Ag4H3F (space group I4/mmm)
functional: WC
electronic DOS in a window of about ±0.2 eV centered on the Fermi energy: 0.058 states/eV per atom

TiRuCN (space group I-4m2)
functional: r²SCAN
electronic DOS in a window of about ±0.2 eV centered on the Fermi energy: 0.658 states/eV per atom

Ta6AgSn (space group Pm-3)
functional: GGA-PBEsol
remark: doubtful: the average over energy may be far from the value at the Fermi level itself, and can even change the other way
electronic DOS in a window of about ±0.2 eV centered on the Fermi energy: 1.431 states/eV per atom

TiWN (space group P31m)
functional: HSEsol
electronic DOS in a window of about ±0.2 eV centered on the Fermi energy: 0.299 states/eV per atom

Y3AlN (space group Pm-3m), (111) biaxial strain, ε = -1.6%
functional: HSE
electronic DOS in a window of about ±0.2 eV centered on the Fermi energy: 0.340 states/eV per atom
energy relative to the unstrained structure: 7.597 meV atom⁻¹
mean biaxial stress (tension positive): -3.624 GPa

Nb5Ga (space group P2/m), uniaxial strain ∥ [100]: -1.5%
functional: DFT-LDA
electronic DOS in a window of about ±0.2 eV centered on the Fermi energy: 0.895 states/eV per atom

ZrSn2Se4Te2 (space group P3m1), (0001) biaxial strain, ε = +0.75%
functional: DFT-LDA
electronic DOS in a window of about ±0.2 eV centered on the Fermi energy: 0.190 states/eV per atom
energy relative to the unstrained structure: 0.968 meV atom⁻¹
mean biaxial stress (tension positive): 0.756 GPa

Ti4WCu3 (space group P4/mmm)
functional: r²SCAN
electronic DOS in a window of about ±0.2 eV centered on the Fermi energy: 0.769 states/eV per atom
spin polarization near EF: 2.08 %
Hill-averaged shear modulus GH: 54.44 GPa
Young's modulus (Voigt–Reuss–Hill average): 145.4 GPa
C11: 207.8 GPa
C12: 130.0 GPa

YScSe2 (space group P4/mmm)
functional: GGA-PBEsol
electronic DOS in a window of about ±0.2 eV centered on the Fermi energy: 0.558 states/eV per atom
avg. Fermi velocity vF: 6.745 10⁵ m/s
Hill-averaged shear modulus GH: 37.61 GPa
Young's modulus (Voigt–Reuss–Hill average): 98.74 GPa
C11: 138.6 GPa
C12: 103.9 GPa

NiSi (space group Pmmn), in the unit cell of NiAl
functional: r2SCAN+SOC
electronic DOS in a window of about ±0.2 eV centered on the Fermi energy: 0.257 states/eV per atom
avg. Fermi velocity vF: 4.459 10⁵ m/s

alpha-TiCr2, +1% strain along [111], no Poisson relaxation
functional: AM05
electronic DOS in a window of about ±0.2 eV centered on the Fermi energy: 0.547 states/eV per atom

CaAg2Sn3 (space group P6/mmm)
functional: GGA-PBEsol
electronic DOS in a window of about ±0.2 eV centered on the Fermi energy: 0.405 states/eV per atom
Hill-averaged shear modulus GH: 7.98 GPa
Young's modulus (Voigt–Reuss–Hill average): 22.88 GPa
C11: 61.64 GPa
C12: 53.99 GPa
C13: 43.41 GPa

Mg3PtPd2 (space group P4/mmm)
functional: HSE
remark: doubtful
electronic DOS in a window of about ±0.2 eV centered on the Fermi energy: 0.183 states/eV per atom

ErMnFe4 (space group F-43m)
functional: GGA-PBEsol
electronic DOS in a window of about ±0.2 eV centered on the Fermi energy: 1.680 states/eV per atom
spin polarization near EF: -35.51 %
maximum site-projected spin moment: 3.334 Bohr magnetons

Cu3PS4 (space group P-43m)
functional: GGA-PBEsol
electronic DOS in a window of about ±0.2 eV centered on the Fermi energy: 0.166 states/eV per atom
Hill-averaged shear modulus GH: 33.91 GPa
Young's modulus (Voigt–Reuss–Hill average): 90.81 GPa
C11: 121.2 GPa
C12: 80.47 GPa
C44: 47.72 GPa

Nb2W5 (space group R-3m), (0001) plane strained biaxially by +1%, remaining dimensions unchanged
functional: r2SCAN+SOC
electronic DOS in a window of about ±0.2 eV centered on the Fermi energy: 0.374 states/eV per atom
energy relative to the unstrained structure: 6.256 meV atom⁻¹
mean biaxial stress (tension positive): 5.936 GPa

Cu2Ga3 (space group P-3m1), uniaxial strain ∥ [0001]: +2.25%
functional: LDA (VWN)
electronic DOS in a window of about ±0.2 eV centered on the Fermi energy: 0.360 states/eV per atom

Pb4GeSn3 (space group P2)
functional: GGA-PBEsol
electronic DOS in a window of about ±0.2 eV centered on the Fermi energy: 0.201 states/eV per atom

NbVAu2 (space group P4/mmm), (110) plane strained biaxially by +1.5%, remaining dimensions unchanged
functional: HSE03
electronic DOS in a window of about ±0.2 eV centered on the Fermi energy: 0.741 states/eV per atom
avg. Fermi velocity vF: 4.060 10⁵ m/s
energy relative to the unstrained structure: 8.143 meV atom⁻¹
mean biaxial stress (tension positive): 5.468 GPa

Ba3GaO (space group Pm-3m)
functional: rMS-RPBEl
electronic DOS in a window of about ±0.2 eV centered on the Fermi energy: 0.970 states/eV per atom

delafossite PtCoO2, under +1.5% shear between [1-100] and [11-20]
functional: rev-vdW-DF2
electronic DOS in a window of about ±0.2 eV centered on the Fermi energy: 0.200 states/eV per atom
avg. Fermi velocity vF: 5.723 10⁵ m/s
energy relative to the unstrained structure: 0.744 meV atom⁻¹
tangential stress: 1.545 GPa

TaMo6 (space group R-3m), (0001) plane strained biaxially by +2%, remaining dimensions unchanged
functional: GGA-PBEsol
electronic DOS in a window of about ±0.2 eV centered on the Fermi energy: 0.528 states/eV per atom
energy relative to the unstrained structure: 22.64 meV atom⁻¹
mean biaxial stress (tension positive): 11.04 GPa

YPd2Al (space group P63/mmc), 9 GPa
functional: GGA-PBEsol
electronic DOS in a window of about ±0.2 eV centered on the Fermi energy: 0.532 states/eV per atom

NbRu2 (space group P-6m2)
functional: HSE
electronic DOS in a window of about ±0.2 eV centered on the Fermi energy: 0.740 states/eV per atom